Formula  Symmetry  Method  Mean In–neighbor distance (4 nearest neighbors) [Å]  Mean Al–neighbor distance (4 nearest neighbors) [Å]
monoclinic AlInB2PAs3  Cm  r2SCAN meta-GGA  2.522  2.406